Computed values

When the In vacancy sitting at the P core of the perfect 60° dislocation in InP in F-43m, no. 216 (Burgers vector 1/2⟨110⟩, line along ⟨110⟩, glide plane (111), core structure: glide set, with a 5/7 ring and a single period, one defect per 16.7 Å of line) is calculated with HSE06 on r2SCAN geometries (remark: not checked against measurements; includes the potential of a charged line, which depends on the cell; a neighbour fills the vacancy at the core or in the bulk), the charge transition level ε(+1/-1) at the dislocation core, relative to the bulk VBM is 1.01 eV.

We ran hybrid DFT (HSE06) on Hf substituting for Ga in zinc-blende GaAs in F-43m, no. 216 (charge 0, spin 1/2, about D2 symmetry, nucleus: As with 3 Ga at 2.45 to 2.46 Å and 1 Hf at 2.58 Å, 2.58 Å from the atom with the most spin, mean of 4 alike) and found that its quadrupole coupling constant e²qQ/h of ⁷⁵As is -107 MHz, its asymmetry parameter η is 0.02, its Voronoi spin population of the atom is 0.024 electrons, its l = 0 projected spin population in the atom's PAW sphere is -0.002 electrons, its atomic p spin population ρp (PAW sphere) is -0.013 electrons and its Nd↑ − Nd↓ in the atom's PAW sphere is 0.006 electrons.

When oxygen vacancy in amorphous mixed Ga–Zn oxide, metal ratio Ga:Zn = 1:2 (8-site average, 1 Ga + 2 Zn around O) is calculated with hybrid DFT (HSE06) (remark: a learned potential made the glass; not checked against measurements), the minimum single-hop barrier for vacancy migration, q = +2 is 0.90 eV.

We ran DD-r2SCAN on Ru substituting for Cd in sphalerite-type CdTe (total magnetic moment 4 μB for q = 0 and 3 μB for q = -1) (remark: such barriers missed their lab check, and real ones can be far lower) and found that its classical thermal barrier for electron capture from the 1D configuration-coordinate model, starting charge state 0 is 0.25 eV, its Marcus barrier for electron capture in charge state 0 is 0.27 eV and its Marcus-theory energy barrier to hole capture, initial charge -1 is 2.42 eV.

We ran harmonic transition-state theory on r2SCAN+rVV10//rev-vdW-DF2 on the surface reaction SiHCl3(ad) → SiCl3(ad) + H(ad) on the Si termination of C54-TiSi2(111) in the presence of 13.2 preadsorbed F atoms per nm² (supercell area of 1.36 nm²) (remark: the same calculation in rev-vdW-DF2 missed its lab check on clean surfaces' barriers; the surface itself rearranges; the layer rearranges into a lower form than its reference; the barrier may be too high, as the path starts above the reactants' lowest state; counts from the reactant's rearranged layer; the top may be too high, as its layer is in a higher form than the reactant's; the search may have missed a lower arrangement of the layer; may include a further rebuilding of the surface; the layer is metastable; may be too fast, as any rise to the separated fragments isn't counted) and found that its log10(kf/s⁻¹) at 200 °C is -12.0, its log10(kf/s⁻¹) at 300 °C is -7.7 and its log10(kf/s⁻¹) at 400 °C is -4.7.

We ran ωB97M-V//r2SCAN+rVV10 on CH4 adsorbed on hydroxylated α-Al2O3(1-102), with 4.1 terminal OH and 4.1 bridging OH per nm² (0.82 intact molecules per nm²) (remark: not checked against measurements) and found that its adsorption energy E_ads (negative = exothermic) is -0.23 eV.

We ran LAK on r2SCAN geometries on an O atom (bonded to 4 Zn; 2.67 Å from the defect) at an O vacancy (charge +2; the missing O was bonded to 4 Zn; nearest metals Zn at 1.9 Å, Zn at 1.9 Å, Zn at 2.1 Å, Zn at 2.3 Å and Zn at 3.4 Å) in a-InZnO (In:Zn = 1:5) (remark: such values missed their lab check; a learned potential made the glass; includes a lasting rearrangement of the glass; the sign means little, as η is near 1) and found that its ¹⁷O C_Q is 3.44 MHz.

When the Be-vacancy pair (Be_Al–V_As) in zinc-blende AlAs (charge 0, C3v symmetry, local vibrational mode: the highest of 2, 2-fold degenerate) is calculated with PBEsol at r2SCAN's lattice, the vibrational wavenumber in the harmonic approximation using a cell with 64 sites and a single k point is 569 cm-1.

When gaseous V(OiPr)2 (name: diisopropoxovanadium) is calculated with G0W0@ωB97X-D3(BJ)//ωB97X-D3(BJ) (remark: not checked against measurements), the vertical ionization energy from occupied level 7 (counted from the HOMO, degenerate levels as one) is 13.1 eV, the vertical ionization energy from occupied level 8 (counted from the HOMO, degenerate levels as one) is 13.7 eV, the vertical ionization energy from occupied level 9 (counted from the HOMO, degenerate levels as one) is 13.8 eV, the vertical ionization energy from occupied level 10 (counted from the HOMO, degenerate levels as one) is 14.7 eV, the vertical ionization energy from occupied level 11 (counted from the HOMO, degenerate levels as one) is 15.3 eV and the vertical ionization energy from occupied level 12 (counted from the HOMO, degenerate levels as one) is 16.0 eV.

When Sn on Ga's site next to a vacancy of Zn in InGaZnO4 in P2/m (with its cations ordered, net spin 1 μB at charge 0 and 0 μB at charge -1) is calculated with hybrid DFT (HSE06) (remark: one charge is never the lowest (negative U); such values missed their lab check), the reorganisation energy λ for q = 0, starting at the q = -1 equilibrium geometry is 0.79 eV, the Huang–Rhys factor S for relaxation in charge state 0 from the geometry of charge state -1 is 22, the effective harmonic phonon energy of the q = 0 potential energy curve in the 0/-1 configuration coordinate diagram is 29 meV, the reorganisation energy λ for q = -1, starting at the q = 0 equilibrium geometry is 1.11 eV, the Huang–Rhys factor S for relaxation in charge state -1 from the geometry of charge state 0 is 29 and the effective harmonic phonon energy of the q = -1 potential energy curve in the 0/-1 configuration coordinate diagram is 34 meV.

When the recoil ejection of TiO from the surface of TiN(100) with 2 O substituted for each N at 11.2 per nm², from the bare surface (collective kick of the TiO unit (shared ligands in) along the surface normal, outward, 4 Ti–O and 2 O–Ti bonds to the surface, Ti at −0.44 Å relative to the highest atom, 0.71 nm² cell, 0 K, one 11.08 eV trajectory) is calculated with r2SCAN molecular dynamics, the peak restoring force F_max on TiO is 4.33 eV/Å, the upward displacement of the TiO at maximum restoring force is 1.31 Å, the TiO exit angle relative to the normal as it clears the surface is 32 deg, the lateral KE of the ejected TiO as it comes clear is 0.16 eV, the rovibrational kinetic energy of TiO as it clears the surface is 0.34 eV and the kinetic energy Ek of the slab as the TiO comes free of the surface is 1.74 eV.

We ran DD-PBE0 on r2SCAN geometries on an extra Y atom in hydrogenated amorphous silicon carbide (SiC:H) with 42% H (charge +1, Fermi level at mid-gap, mean over cells' lowest sites) (remark: not checked against measurements; the glass is a bond-switching model) and found that its dissolution energy with respect to a free Y atom is -3.44 eV.

When Al on Hf's site next to Ta on Hf's site in HfO2 in Pca21 (in its lowest form at each charge) is calculated with hybrid DFT (HSE06) (remark: the supercell may bias an open shell's anisotropy; not checked against measurements), the change in charged-state formation energy at EF = VBM, q = -1, hydrostatic ΔV/V = -1.5% is -80 meV, the change in charged-state formation energy at EF = VBM, q = -1, hydrostatic ΔV/V = +1.5% is 63 meV, the formation energy at +2% (001) biaxial strain relative to the unstrained crystal, charge state -1, Fermi level at the valence band maximum is -4 meV, the ΔE^f (q = -1, EF = Ev, σ ∥ [100], ε = -1%) is -20 meV and the ΔE^f (q = -1, EF = Ev, σ ∥ [100], ε = +1%) is -1 meV.

When the aqueous equilibrium [Au(C2O4)(H2O)]⁻ ⇌ [Au(C2O4)(OH)]²⁻ + H⁺ (ligand, in any protonation state: oxalate) is calculated with r2SCAN-D4/SMD//B3LYP-D4 with 12 explicit outer waters (remark: the same calculation in ωB97M-V/SMD missed its lab check; the method's mean absolute error on like measurements is 2.6 log units), the acid dissociation exponent at 25 °C is 6.7.

We ran DFT (r2SCAN) on a dangling bond on a Ge atom bonded to three O, with Cl added, near the interface of GeO2 on Ge(001) (a-GeO2 side of interface 2, d = 3.6 Å) (remark: one site in one model; a nearby site is lower; a lower state of another sort isn't counted; the site was built around H, so may be tight; a lower structure may be missing; not checked against measurements) and found that its binding energy of Cl relative to a free Cl atom (positive if bound), charge state 0 before and after binding is 3.48 eV, its chlorine binding energy referenced to the free atom for a Fermi level at the germanium valence band edge (positive when bound) is 3.48 eV, its binding energy relative to an isolated Cl atom with the Fermi level at Ge midgap (positive = bound) is 3.48 eV and its chlorine binding energy referenced to the free atom for a Fermi level at the germanium conduction band edge (positive when bound) is 3.48 eV.

We ran ωB97M-V//r2SCAN+rVV10 on the ligand transfer F* + Al(CH3)3 → CH3* + AlF(CH3)2, which hands CH3 to a top Al atom (originally bonded to 6 F; already with 1 CH3 in place of as many F) on α-AlF3(01-12) at its sixfold site (1.92 nm² cell) (remark: not checked against measurements; the ligand ends on another atom) and found that its ΔE_rxn (separated reactants → separated products) is 0.71 eV.